## bare Ir(111) slab, surface Ir atom (bonded to 9 Ir, and to P of the adsorbate; 0.1 Å above the adsorbate-free surface's top heavy atom; one of 3 alike) beside reacted PCl3 (split into ClP (on Ir) and 2 × Cl (on Ir)), surface concentration Γ = 0.98 nm⁻²
r2SCAN on r2SCAN+rVV10 geometries results
remark: other products may be lower
Bader charge on Ir in the ground state: -0.12 e
Q_Bader of Ir (final state, incl. core-hole charge): -0.27 e
peak-to-peak variation of the initial-state iridium 4f7/2 shift among like atoms: 0.13 eV